| compound | symmetry | method | remark | result |
|---|---|---|---|---|
| MgCdHgS3 | Cm | HSE06 hybrid DFT | - | computed smallest direct gap 2.137 eV |
| CuPd₂Zn | Fm3̄m | HSE06 hybrid DFT | without LO-TO splitting | top optical phonon 205 cm⁻¹ |
| Cu2TlAlSe4 | I-4 | rev-vdW-DF2 | doubtful: it includes the strain energy of another functional's geometry | energy of formation -0.40 eV per atom |
| MoNbGe₄ | C2/m | PET-OMat-S (machine-learned potential) | - | energy of formation -0.20 eV per atom |
| ordered Hg₀.₂₅Zn₀.₇₅Se | Amm2 | r2SCAN meta-GGA | - | lowest optical phonon at the zone centre (negative if imaginary) 23.15 cm⁻¹; mean lattice thermal conductivity at 300 K 2.719 W/(m K); mean lattice thermal conductivity at 300 K with a single isotope of each element 2.785 W/(m K) |
| Sn₂CdPbSe₄ | P2/m | DFT-LDA | - | energy of formation -0.42 eV per atom |
| CdLiSeCl | R3m | HSE06 hybrid DFT | doubtful | hole mass (harmonic mean over directions) 0.398 m_e |
| Zn₂CdCs₂O₄ | C2/m | MACE-MPA-0+D3(BJ) (machine-learned potential) | - | energy of formation -1.41 eV per atom |